Calculated properties

DFT-PBEsol run on Mg/Sn co-substituted AlN in the layered hexagonal phase, kept flat, with cation-site fractions of 4.17% and 4.17%, respectively, σ = 0, single SQS configuration, Al44Mg2Sn2N48 (remark: not checked against measurements) finished: cell parameter a = 3.326 angstrom, cell parameter c = 4.194 angstrom
r2SCAN+rVV10 run on 180° domain wall on (100) in polar orthorhombic (Pca21) HfO2, under a biaxial strain of -2% in the two directions perpendicular to the polar axis, with the tetragonal pattern kept and the polar layers in register (remark: not checked against measurements) finished: theoretical band gap E_g (of a single domain, on the supercell's k-mesh) = 4.97 eV, theoretical band gap E_g (with the walls, on the supercell's k-mesh) = 4.78 eV, valence band edge relative to the single-domain value = 0.06 eV, ΔE_c relative to a single domain = -0.13 eV
LAK on r2SCAN geometries run on In-Ga-Zn oxide (amorphous, 1:2:1 metal atomic ratio), O atom (bonded to 1 In and 2 Ga; 3.95 Å from the defect) at an O vacancy holding two H (charge +2; as one H on metal and a hydroxyl; the missing O was bonded to 2 In, 1 Ga and 1 Zn; nearest metals Zn at 2.0 Å, Ga at 2.1 Å, In at 2.5 Å, In at 2.9 Å and Ga at 3.2 Å) (remark: such values missed their lab check; a learned potential made the glass) finished: NQCC C_Q for ¹⁷O = 4.53 MHz
r2SCAN + T-matrix and Boltzmann transport run on indium phosphide (InP), In-site Ca (Ca_{In}), q = -1, defect density 1×10²⁰ cm⁻³, without phonon-carrier scattering (remark: this method missed its lab check on dopants that give free carriers) finished: avg. phonon-defect scattering rate (ΔM only, f = 0.5 THz) = 0.021 ns⁻¹, avg. phonon-defect scattering rate (ΔM only, f = 1 THz) = 0.39 ns⁻¹, avg. phonon-defect scattering rate (ΔM only, f = 1.5 THz) = 2.8 ns⁻¹, avg. phonon-defect scattering rate (ΔM only, f = 2 THz) = 15 ns⁻¹, avg. phonon-defect scattering rate (ΔM only, f = 3 THz) = 77 ns⁻¹
ωB97X-D3(BJ) run on gaseous SnMe3(NHMe)⁻, doublet, anion of: trimethyl(methylamido)tin (remark: the ion is at best metastable) finished: vibrational zero-point energy = 4.296 eV
DD-PBE0 on HSE06 geometries run on 4H-silicon carbide, Al-vacancy pair (Al_{Si}–V_{C}), 4H polytype, charge -2, spin 1/2, on the hexagonal site of Si and the quasi-cubic site of C, about Cs symmetry, nucleus: Si with 4 C at 1.87 to 1.90 Å, 3.13 Å from the atom with the most spin, mean of 2 alike (remark: rough, as it's sensitive to the k-mesh; the isotropic part lacks core polarization) finished: A_iso(²⁹Si) = -10.1 MHz, anisotropic HF interaction constant b for ²⁹Si (defined by A∥ = a + 2b) = -2.32 MHz
r2SCAN on HSE06 geometries run on carbon (C) (Fd-3m), Cu at a substitutional site (Cu_{C}), charge +1, spin 1, about C3v symmetry, nucleus: C with 4 C at 1.49 to 1.56 Å, 2.57 Å from the atom with the most spin, mean of 6 alike (remark: in a test radical the isotropic part was over 25% off the all-electron value) finished: A_iso(¹³C) = -4.51 MHz, ¹³C anisotropic hyperfine parameter b (A∥ = a + 2b) = 1.37 MHz
r2SCAN+rVV10//rev-vdW-DF2 run on fragmentation of surface-bound Ti(CH3)Cl2 into surface-bound TiCl2 and CH3 on the Si-terminated (021) plane of C49-type TiSi2 (a shortest, b longest) (remark: this method puts whole depositions too far uphill; the surface itself rearranges) finished: reaction energy at infinite separation of the adsorbed species = -0.74 eV
rev-vdW-DF2 run on TaCp(CO)2 adsorbed on Si-terminated TaSi2(10-12) (remark: this method missed its lab check; the surface itself rearranges) finished: ΔE_form (ref. Ta(s), CH4(g), H2O(g), H2(g)) = 6.86 eV
ωB97M-V/SMD//B3LYP-D4 run on the aqueous cleavage of the Si-C bond of Si(OH)3-CH2SiH3 (a cluster model of SiC or SiCO) by HF, 1 further explicit water, etchant at 1 mol/L, dissociative path (remark: this method missed its lab check; the change with temperature is unreliable) finished: Gibbs free energy barrier at 80 °C (largest rise from the reactants or any preceding minimum) = 173.6 kJ/mol, log10(k_Eyring/s⁻¹) per bond at 80 °C with 1 mol/L etchant = -12.8
r2SCAN+rVV10 run on one yttrium atom on an unsupported 1H-MoS2 monolayer with two neighbouring sulfur vacancies on the upper side, transition state for permeation through the layer (remark: the top is a crossing of two electronic states) finished: vertical displacement from the sheet midplane, upward positive = -0.03 angstrom, QTAIM charge of Y = 1.61 e, Hirshfeld-partitioned spin magnetization on Y = 0.10 μ_B, net spin magnetization = 1 μ_B, shortest Y–S interatomic distance = 2.56 angstrom, shortest Y–Mo interatomic distance = 2.74 angstrom
r2SCAN+rVV10 run on bare Ir(111), Cl atom (in Cl2Ga; bonded to Ga, and to Ir of the surface) of reacted GaCl3 (split into Cl2Ga (on Ir) and Cl (on Ir)), coverage 0.98 per nm² (remark: other products may be lower) finished: Cl-Ga bond distance = 2.38 angstrom, Cl–Ir(surf) bond length = 2.44 angstrom, height h above the top non-H atom of the adsorbate-free slab = 2.5 angstrom